Computed values

Ti2MnSi3 in P63/mmc, hexagonal | r²SCAN | number of electrons in occupied 3d states per Ti atom 3.0 | occupied Ti 3d band center relative to the Fermi level -1.83 eV | number of electrons in occupied 3d states per Mn atom 6.1 | occupied Mn 3d band center relative to the Fermi level -1.95 eV | number of electrons in occupied 3p states per Si atom 3.0 | occupied Si 3p band center relative to the Fermi level -4.89 eV
Sr2YbMoO6 in P21/c | r²SCAN+U | number of electrons in occupied 5d states per Yb atom 1.2 | occupied Yb 5d band centre relative to the VBM -4.20 eV | number of electrons in occupied 4f states per Yb atom 13.2 | occupied Yb 4f band centre relative to the VBM -1.63 eV | number of electrons in occupied 4d states per Mo atom 3.5 | occupied Mo 4d band centre relative to the VBM -5.21 eV
NiSbO4 in I41md, tetragonal | r²SCAN+U | number of electrons in occupied 3d states per Ni atom 8.0 | occupied Ni 3d band center relative to the Fermi level -3.69 eV | number of electrons in occupied 5s states per Sb atom 0.7 | occupied Sb 5s band center relative to the Fermi level -9.02 eV | number of electrons in occupied 5p states per Sb atom 1.0 | occupied Sb 5p band center relative to the Fermi level -5.71 eV
Cu2CdSnTe4 in I-42m, tetragonal | r²SCAN+rVV10 | number of electrons in occupied 3d states per Cu atom 9.8 | occupied Cu 3d band centre relative to the VBM -2.35 eV | number of electrons in occupied 4d states per Cd atom 10 | occupied Cd 4d band centre relative to the VBM -9.09 eV | number of electrons in occupied 5s states per Sn atom 1.4 | occupied Sn 5s band centre relative to the VBM -8.38 eV